First-principles data

CuMnAs (space group P4/nmm), Co substituting for Mn, 1 in 8 | DFT (PBEsol) | a 3.563 Å | lattice parameter c 6.340 Å | doped-site bond distance d_avg, averaged over the 5 nearest neighbours 2.475 Å | relative change in volume per atom -1.113 %
Bi2CaF8 (space group I4/mmm) | hybrid DFT (HSE06) | a 5.602 Å | lattice parameter c 11.16 Å | volumetric mass density 5.785 g cm⁻³ | nearest-neighbor distance averaged over all atoms 2.375 Å | shortest nearest-neighbor distance 2.375 Å
InSc4N3 (space group P63/mmc) | DFT (r2SCAN) | a 3.224 Å | lattice parameter c 25.21 Å
ordered HfS1.5Se0.5 (space group P3m1), Cl at the S position (site 1 of 3), 1 in 12 | r2SCAN+D3(BJ) | a 3.638 Å | lattice parameter c 11.95 Å | doped-site bond distance d_avg, averaged over the 3 nearest neighbours 2.657 Å | relative change in volume per atom -0.295 %
wurtzite-derived ZnSiN2, Br at the N position (site 1 of 2), 12.5% Br | hybrid DFT (HSE06) | a 5.315 Å | lattice constant b 6.425 Å | lattice parameter c 5.391 Å | relative change in volume per atom 11.19 %
Al3NiTa2 (space group R-3m), Ag at the Ni position, 1 in 4 | DFT (r2SCAN) | a 5.104 Å | lattice parameter c 11.89 Å | doped-site bond distance d_avg, averaged over the 6 nearest neighbours 2.556 Å | relative change in volume per atom 2.044 %
Ta3Mo3S5NSe6, sheet, middle pair | DFT (r2SCAN) | a 11.49 Å | lattice constant b 19.91 Å | geometric thickness (center to center of the outermost atoms) 3.482 Å | shortest N–N distance 5.690 Å
PbO2 (space group Pnma) | DFT (r2SCAN) | a 8.101 Å | lattice constant b 3.521 Å | lattice parameter c 5.643 Å | volumetric mass density 9.871 g cm⁻³ | nearest-neighbor distance averaged over all atoms 2.216 Å | average nearest-neighbor distance around Pb (CN = 7) 2.256 Å; vs experimental value: PbO2 (β, P42/mnm): density = 9.375 g/cm³ (single crystal)
Sn2TiS2Se4 (space group Cm) | r2SCAN+D3(BJ) | a 13.73 Å | lattice constant b 3.696 Å | lattice parameter c 8.941 Å
ZnNiRhV (space group P4mm) | DFT (r2SCAN) | a 2.731 Å | lattice parameter c 6.750 Å | volumetric mass density 9.169 g cm⁻³ | nearest-neighbor distance averaged over all atoms 2.533 Å | shortest nearest-neighbor distance 2.511 Å
Ga6AlP4As3 (space group Imm2), Zn substituting for Ga (site 6 of 6), 1 in 12 | DFT (r2SCAN) | a 3.911 Å | lattice constant b 3.923 Å | lattice parameter c 38.83 Å | doped-site bond distance d_avg, averaged over the 4 nearest neighbours 2.371 Å | relative change in volume per atom -0.212 %
SrBi2O6 (space group P-31m), Na substituting for Bi, 1 in 6 | DFT (r2SCAN) | a 5.686 Å | lattice parameter c 5.228 Å | doped-site bond distance d_avg, averaged over the 6 nearest neighbours 2.299 Å | relative change in volume per atom 0.938 %